First-principles data

In5P4As in Cm
functional: DFT-PBEsol
formation energy: -0.2 eV per atom

HfZrCN in P3m1
functional: DFT-PBE
formation energy: -1.2 eV per atom

SiSn in Pm-3m
functional: revTPSS
remark: doubtful: it includes the strain energy of another functional's geometry
formation energy: 0.3 eV per atom

EuSnO2Cl2 in P4mm
functional: DFT (r2SCAN)
remark: doubtful: it includes the strain energy of another functional's geometry
formation energy: -2.1 eV per atom

rock-salt LiH
functional: DFT (r2SCAN)
formation energy: -0.5 eV per atom
experiment: formation enthalpy = -90.37 kJ/mol (298 K, calorimetric)

ZrSiO4 in F-43m
functional: DFT (LDA)
remark: doubtful: it includes the strain energy of another functional's geometry
formation energy: -3.2 eV per atom
experiment: ZrSiO4 (α, I41/amd): formation enthalpy = -2031.2 kJ/mol (298 K)

TaVS5 in P2/m
functional: WC
remark: doubtful: it includes the strain energy of another functional's geometry
formation energy: -0.6 eV per atom

TaNbMo2P4 in P3m1
functional: AM05
formation energy: -0.9 eV per atom

Zn3CTe in Pmmm
functional: PET-MAD-S 1.6 (machine-learned potential)
formation energy: 0.2 eV per atom

In2BiBr in Imm2
functional: r2SCAN+D3(BJ)-ATM+SOC
remark: doubtful: it includes the strain energy of another functional's geometry
formation energy: -0.4 eV per atom

HfZrSi2O8 in I-4
functional: PW91
remark: doubtful: it includes the strain energy of another functional's geometry
formation energy: -3.1 eV per atom

Hg2SnSe2Te in Imm2
functional: DFT-PBEsol
formation energy: -0.2 eV per atom

HfSnO4 in P21/c
functional: SevenNet-0 (machine-learned potential)
formation energy: -2.6 eV per atom

Tl4GaAlSb6 in Pm
functional: DFT (r2SCAN)
formation energy: 0.0 eV per atom

ZnAl in Fd-3m
functional: DFT (r2SCAN)
formation energy: 0.2 eV per atom

La2ScLuO6 in P4/mmm
functional: MACE-MPA-0 (machine-learned potential)
formation energy: -3.4 eV per atom